| formula | symmetry | system | method | remark | result | experiment |
|---|---|---|---|---|---|---|
| GeSb2S4 | - | free-standing 2D crystal | PBEsol | doubtful | ionization potential (IP) 5.89 eV | - |
| indium gallium aluminum arsenide (In4GaAlAs6) | P3m1, No. 156 | - | PBE0 | - | computed Eg 1.19 eV | - |
| CuAu-ordered GaAlN2 | - | - | HSE06@PBE | - | computed Eg 4.17 eV | - |
| gallium phosphide (GaP) | P6_3/mmc, No. 194 | at 1.5 GPa | HSE06 | - | computed Eg^dir 1.227 eV | GaP (zincblende, F-43m) at ambient pressure: smallest direct gap 2.78 eV (300 K, at zone centre) |